First-principles data

According to PBE, a sheet of SnSSe has a conduction band minimum below the vacuum level of 5.24 eV.
At the optB86b-vdW level, a sheet of Sn4S5Se3 (remark: doubtful) shows a conduction band minimum below the vacuum level of 5.18 eV.
According to AM05, a nanosheet of LiGaI4 (lithium tetraiodogallate) has a conduction band minimum below the vacuum level of 4.95 eV.
According to HSE06@PBE, a sheet of SnMgO2 has a conduction band minimum below the vacuum level of 2.74 eV.
At the optB88-vdW level, a nanosheet of ordered W0.5Mo0.5Se2 shows a conduction band minimum below the vacuum level of 3.96 eV.
According to PBE+U, a nanosheet of FeBrCl has a conduction band minimum below the vacuum level of 4.04 eV.
According to PBE, a nanosheet of PbCl2 (lead chloride) has a conduction band minimum below the vacuum level of 4.29 eV.
According to PBE, a nanosheet of VSeTe (uniaxial strain εxx = +3%, x ∥ shortest lattice vector) has a conduction band minimum below the vacuum level of 5.04 eV.
According to PW91, a nanosheet of SnSiSSe3 (remark: doubtful) has a conduction band minimum below the vacuum level of 5.73 eV.
At the r2SCAN level, a sheet of BiTeI (+1% biaxial strain in its plane) (remark: doubtful) shows a conduction band minimum below the vacuum level of 4.54 eV.
According to RPBE, a nanosheet of ordered SnS0.75Se0.25 (strained +1.5% along both in-plane axes) (remark: doubtful) has a conduction band minimum below the vacuum level of 3.11 eV.
At the PBE level, a nanosheet of AlBP2 shows a conduction band minimum below the vacuum level of 3.61 eV.
At the PBE level, a nanosheet of ordered WS1.5Se0.5 (remark: doubtful) shows a conduction band minimum below the vacuum level of 3.98 eV.
According to PBE, a nanosheet of P2Se3 (diphosphorus triselenide) (+1% in-plane uniaxial strain perpendicular to the shortest lattice vector) has a conduction band minimum below the vacuum level of 3.62 eV.
At the WC level, a nanosheet of InI3 (indium(III) iodide) shows a conduction band minimum below the vacuum level of 4.49 eV.
According to r2SCAN, a sheet of Mo3Se5Te (remark: doubtful) has a conduction band minimum below the vacuum level of 3.82 eV.
At the PBEsol+SOC level, a nanosheet of ScSbS3 (remark: doubtful) shows a conduction band minimum below the vacuum level of 4.26 eV.
According to PBE, a sheet of SnPbSSe (+0.75% biaxial strain in its plane) (remark: doubtful) has a conduction band minimum below the vacuum level of 2.88 eV.
At the PBE level, a nanosheet of WSTe (remark: doubtful) shows a conduction band minimum below the vacuum level of 3.62 eV.
According to PBE, a sheet of ZrS2 has a conduction band minimum below the vacuum level of 5.27 eV.
According to WC, a nanosheet of WMo3SSe7 (strained -1% along both in-plane axes) (remark: doubtful) has a conduction band minimum below the vacuum level of 3.87 eV.
At the PBEsol level, a nanosheet of ordered Sn0.5Ge0.5O (uniaxial strain εxx = -1.2%, x ∥ shortest lattice vector) shows a conduction band minimum below the vacuum level of 2.58 eV.
At the r2SCAN level, a nanosheet of ordered As2Se1.5S1.5 (uniaxial strain εxx = +2%, x ∥ shortest lattice vector) (remark: doubtful) shows a conduction band minimum below the vacuum level of 3.61 eV.
At the PBE level, a nanosheet of CrPCl (+3% in-plane uniaxial strain perpendicular to the shortest lattice vector) (remark: doubtful) shows a conduction band minimum below the vacuum level of 5.52 eV.